First-principles data

formula  symmetry  system  expt.  method  remark  calculated Eg^dir [eV]
Ag2SiSTe2  Cmc2_1  -  -  SCAN+rVV10  -  1.118
HgAlSCl  P3m1  -  -  rVV10  -  2.018
TaBiO5  P4/n  -  -  optB88-vdW  -  0.589
CsZnBiF6  P312  -1.5% biaxial strain in the (10-10) plane  -  r²SCANh  -  6.030
Ga2O3 (gallium(III) oxide)  Pnma  -  Ga2O3 (β, C2/m): smallest direct gap 4.9 eV (ARPES)  HISS  doubtful: the cells may differ in a second way, such as a distortion that only some of them made, so their differences needn't come from the stated change  4.623
Li5PSe  P4/mmm  -  -  DD-PBE0  -  3.110
HInSe2  R3m  -  -  rMGGAC  -  2.455
Pb2CdS2Se  Cm  +3% biaxial strain in the (001) plane, other dimensions held  -  LC-ωPBE+SOC  -  5.075